First-principles data

wurtzite-type GaN with beryllium substituted on 12.5% and hafnium on 12.5% of the cation sites, cell relaxed to zero stress, single Ga36Be6Hf6N48 SQS, all units switched together via the layered hexagonal phase by r2SCAN+rVV10 (remark: not checked against measurements) -> switching barrier 327.5 meV per formula unit, energy of the reversed state relative to the start, with the dopants left in place -1.0 meV per formula unit, spontaneous polarization (half the charge switched along c) 127.1 μC/cm²